Computed values

Crystal	Space group	Functional	Result
Y12Ni6Ag	Im-3	DFT-r2SCAN	states at the Fermi level per eV per atom of its element (Y 4d) 0.96; states at the Fermi level per eV per atom of its element (Ni 3d) 0.42; states at the Fermi level per eV per atom of its element (Ag 4d) 0.018
Ag4 Al3 Mg1 Y2	P-4m2	DFT-r2SCAN	states at the Fermi level per eV per atom of its element (Y 4d) 1.26; states at the Fermi level per eV per atom of its element (Ag 4d) 0.079; states at the Fermi level per eV per atom of its element (Al 3p) 0.75
Ag2 Au4 Sn1	Cmmm	DFT-r2SCAN	states at the Fermi level per eV per atom of its element (Ag 4d) 0.054; states at the Fermi level per eV per atom of its element (Au 5d) 0.12; states at the Fermi level per eV per atom of its element (Sn 5s) 0.14; states at the Fermi level per eV per atom of its element (Sn 5p) 0.57
Au1 Rh1 Y2	Amm2	DFT-r2SCAN	states at the Fermi level per eV per atom of its element (Y 4d) 0.75; states at the Fermi level per eV per atom of its element (Rh 4d) 0.26; states at the Fermi level per eV per atom of its element (Au 5d) 0.054
Hf1 N4 Zr3	R-3m	DFT-r2SCAN	states at the Fermi level per eV per atom of its element (Hf 5d) 0.38; states at the Fermi level per eV per atom of its element (Zr 4d) 0.52; states at the Fermi level per eV per atom of its element (N 2p) 0.10
Ag2 Cu1 Pd1	P4/mmm	DFT-r2SCAN	states at the Fermi level per eV per atom of its element (Pd 4d) 0.20; states at the Fermi level per eV per atom of its element (Cu 3d) 0.17; states at the Fermi level per eV per atom of its element (Ag 4d) 0.061
Hg1 Ir2 O6 Pd1	Cmmm	DFT-r2SCAN	states at the Fermi level per eV per atom of its element (Hg 5d) 0.032; states at the Fermi level per eV per atom of its element (Pd 4d) 0.48; states at the Fermi level per eV per atom of its element (Ir 5d) 1.26; states at the Fermi level per eV per atom of its element (O 2p) 0.29
Sn4Bi2P	R-3m	r2SCAN+rVV10	states at the Fermi level per eV per atom of its element (Sn 5s) 0.092; states at the Fermi level per eV per atom of its element (Sn 5p) 0.21; states at the Fermi level per eV per atom of its element (Bi 6s) 0.016; states at the Fermi level per eV per atom of its element (Bi 6p) 0.45; states at the Fermi level per eV per atom of its element (P 3p) 0.28
TiRuRhSn	F-43m	DFT-r2SCAN	states at the Fermi level per eV per atom of its element (Ti 3d) 0.58; states at the Fermi level per eV per atom of its element (Ru 4d) 0.48; states at the Fermi level per eV per atom of its element (Rh 4d) 0.45; states at the Fermi level per eV per atom of its element (Sn 5s) 0.022; states at the Fermi level per eV per atom of its element (Sn 5p) 0.24
S1 Se3 Si2 Y6	C2/m	DFT-r2SCAN	states at the Fermi level per eV per atom of its element (Y 4d) 0.47; states at the Fermi level per eV per atom of its element (Si 3p) 0.11; states at the Fermi level per eV per atom of its element (Se 4p) 0.064; states at the Fermi level per eV per atom of its element (S 3p) 0.049
La1 Mg4 Pt2 Sr1	Amm2	DFT-r2SCAN	states at the Fermi level per eV per atom of its element (Sr 4d) 0.75; states at the Fermi level per eV per atom of its element (La 5d) 1.19; states at the Fermi level per eV per atom of its element (La 4f) 0.16; states at the Fermi level per eV per atom of its element (Pt 5d) 0.16
Ga3 Nb10 Sn3	Fmm2	DFT-r2SCAN	states at the Fermi level per eV per atom of its element (Nb 4d) 0.88; states at the Fermi level per eV per atom of its element (Ga 4s) 0.018; states at the Fermi level per eV per atom of its element (Ga 4p) 0.16; states at the Fermi level per eV per atom of its element (Sn 5s) 0.020; states at the Fermi level per eV per atom of its element (Sn 5p) 0.14